monoclinic β-Ga2O3 (C2/m) with 8.33% of the Ga atoms replaced by V (3.2×10²¹ cm⁻³), periodic dopant array (neutral), site among 6 O, lattice not relaxed for doping (undoped r2SCAN)
functional: r2SCAN
remark: not checked against measurements
mean Δa/a0 (free cell): 0.181 %
a-axis strain for a fully relaxed cell: 0.094 %
strain along the b axis on full cell relaxation: 0.287 %
fractional change in the ab-layer spacing upon cell relaxation: 0.162 %
ratio of linear lattice strain to dopant concentration, ε/N: 0.57 Å^3
calculated ΔEg from dopant-induced strain only: -0.042 eV

2H-phase MoTe2 (P63/mmc) with 6.25% substitution of Sb for Te (dopant density 1.6×10²¹ cm⁻³), layered crystal in bulk form, ordered neutral dopants, lattice vectors from the r2SCAN+rVV10-relaxed undoped crystal
functional: r2SCAN+rVV10
remark: not checked against measurements
mean Δa/a0 (free cell): -0.477 %
relative c-axis expansion expected on cell optimization: -2.033 %
strain ⊥ c expected on cell optimisation: 0.301 %
ratio of linear lattice strain to dopant concentration, ε/N: -2.94 Å^3
calculated ΔEg from dopant-induced strain only: -0.114 eV

InAs (F-43m) with Sn replacing 3.12% of the As atoms (5.6×10²⁰ cm⁻³), ordered array of charge-neutral dopants, undoped lattice constants from r2SCAN+rVV10
functional: r2SCAN
remark: not checked against measurements
mean Δa/a0 (free cell): 0.243 %
ratio of linear lattice strain to dopant concentration, ε/N: 4.37 Å^3
calculated ΔEg from dopant-induced strain only: -0.040 eV

crystalline germanium (Fd-3m) doped to 1.4×10²¹ cm⁻³ with substitutional vanadium (3.12 atomic percent), neutral dopants arranged periodically, cell fixed to the undoped r2SCAN cell
functional: r2SCAN
mean Δa/a0 (free cell): 0.207 %
ratio of linear lattice strain to dopant concentration, ε/N: 1.52 Å^3

ZnO (P63mc) with Cd on 1.39% of the Zn sites (5.9×10²⁰ cm⁻³), periodic array of neutral dopants, at the undoped r2SCAN lattice
functional: r2SCAN
remark: not checked against measurements
mean Δa/a0 (free cell): 0.142 %
relative c-axis expansion expected on cell optimization: 0.126 %
strain ⊥ c expected on cell optimisation: 0.150 %
ratio of linear lattice strain to dopant concentration, ε/N: 2.42 Å^3
calculated ΔEg from dopant-induced strain only: -0.006 eV

Ce-substituted anatase TiO2 (I41/amd) ([Ce] = 1.8×10²¹ cm⁻³, 6.25% of Ti sites), neutral dopants arranged periodically, cell fixed to the undoped r2SCAN cell
functional: r2SCAN
remark: not checked against measurements
mean Δa/a0 (free cell): 1.118 %
relative c-axis expansion expected on cell optimization: 1.989 %
strain ⊥ c expected on cell optimisation: 0.682 %
ratio of linear lattice strain to dopant concentration, ε/N: 6.11 Å^3
calculated ΔEg from dopant-induced strain only: 0.010 eV

Si3Ge (space group P-4m2) in which S replaces 6.25% of the Ge atoms (7.5×10²⁰ cm⁻³), ordered alloy, periodically repeated neutral dopants, lattice constants fixed at the undoped r2SCAN values
functional: r2SCAN
remark: not checked against measurements
mean Δa/a0 (free cell): -0.082 %
relative c-axis expansion expected on cell optimization: 0.084 %
strain ⊥ c expected on cell optimisation: -0.165 %
ratio of linear lattice strain to dopant concentration, ε/N: -1.08 Å^3
calculated ΔEg from dopant-induced strain only: -0.018 eV